DD-r²SCAN run on gallium monoarsenide (GaAs), defect pair of a vacant Ga site and a H interstitial defect, total magnetization (μB): 2 for q = 0, 1 for q = -1 (remark: the spin is unsure; such values missed their lab check) finished: effective phonon energy (charge 0, along the 0/-1 configuration coordinate) = 10 meV, relaxation energy (charge -1, from the geometry of charge 0) = 0.15 eV, Huang Rhys factor (charge -1, from the geometry of charge 0) = 11, effective phonon energy (charge -1, along the 0/-1 configuration coordinate) = 13 meV, emission width at 0 K (electron capture at charge 0) = 0.10 eV
HSE run on monoclinic ZrO2 (space group P21/c), N on O's site next to N on O's site, charge -1, spin 1/2, on the O site with 4 Zr at a mean 2.21 Å and the O site with 4 Zr at a mean 2.21 Å, about Ci symmetry, nucleus: O with 3 Zr at 2.05 to 2.17 Å, 3.01 Å from the atom with the most spin, mean of 2 alike (remark: this charge is never the stable one) finished: isotropic ¹⁷O hyperfine coupling a = -1.83 MHz, axial ¹⁷O hyperfine coupling b (A∥ = a + 2b) = -1.85 MHz, quadrupole coupling eQVzz/h of ¹⁷O = -0.65 MHz, field-gradient asymmetry η = 0.27, net spin on the atom (in its Voronoi cell) = 0.011 electrons, net p spin on the atom (in its PAW sphere) = 0.009 electrons
RPBE ΔSCF on r²SCAN+rVV10 geometries run on CoSi₂(111) without adsorbates, its outer trilayer consisting of one Co plane between two Si planes, Si atom (bonded to 3 H and N) of intact adsorbed SiH3(NMe2), 0.91 nm⁻² coverage (remark: not checked against measurements; at best metastable, as a reacted form is lower) finished: core-level Si 2p3/2 binding-energy shift (relative to Si bonded to 3 H and N in gaseous SiH3(NMe2), after adding the adsorbate-free surface's work function) = -0.32 eV
r²SCAN ΔSCF on r²SCAN+rVV10 geometries run on bare amorphous Al2O3, surface Al atom (bonded to 5 O; 2.4 Å below the adsorbate-free surface's top heavy atom) beside intact adsorbed AlCl3, coverage 0.90 per nm² (remark: its lab check passed, but had no case like this; one small patch, and a learned potential made the glass; partly dissociated, with a bond stretched by over 18%; its calibration, in a metal, may not carry over; a bond of the surface opens) finished: core-level Al 2p3/2 binding energy (from the vacuum level of the adsorbate-free surface, calibrated to one measured line) = 80.48 eV
HSE06 (partly with r²SCAN force constants) + T-matrix and Boltzmann transport run on IGZO (ZnInGaO₄) (space group R3m, rhombohedral), vanadium incorporated on the Zn sublattice, ordered approximant, q = +1 defect with 2 unpaired e⁻, 1E20 defects/cc, free-carrier scattering not included (remark: the same calculation in r2SCAN missed its lab check on dopants that give free carriers; the defect's scattering is probably a little low; leaves out scattering by the defect's spin or reorientation; the real, disordered material conducts heat much less well) finished: mean phonon-defect scattering rate (0.5 THz) = 0.0015 ns⁻¹, mean phonon-defect scattering rate (1 THz) = 0.035 ns⁻¹, mean phonon-defect scattering rate (1.5 THz) = 0.32 ns⁻¹, mean phonon-defect scattering rate (2 THz) = 1.2 ns⁻¹, mean phonon-defect scattering rate (3 THz) = 21 ns⁻¹, mean phonon-defect scattering rate (4 THz) = 17 ns⁻¹
ωB97M-V//r²SCAN+rVV10 run on otherwise clean GaSb(110), reaction H* + H* → H2(g) (recombinative desorption) at two bonded surface atoms (Ga-H and Sb-H), 1.58 nm² cell (remark: not checked against measurements) finished: reaction energy (to the separated products) = 0.08 eV, reaction energy (to the adsorbed products, before desorption) = -0.03 eV, desorption energy of the gaseous product = 0.11 eV
r²SCAN with HSE06 band edges run on ordered Ga₀.₁₂₅Al₀.₈₇₅N (space group Cm, monoclinic), Pd incorporated on the Al sublattice, ordered-alloy cell, site 2a, N coordination number 4, mean interatomic distance to these N atoms 1.90 Å finished: highest stable charge = 2 e, lowest stable charge = -3 e
RPBE//rev-vdW-DF2 run on Rh(C₂H₄)₂(acac) on Rh(211) with 7.9 O atoms nm⁻² preadsorbed, 1.78 nm² cell, acac: acetylacetonate (remark: the same calculation in rev-vdW-DF2 missed its lab check on clean surfaces; the surface itself rearranges; it binds differently on the clean surface) finished: change in adsorption energy from the clean surface (positive if weaker) = 0.37 eV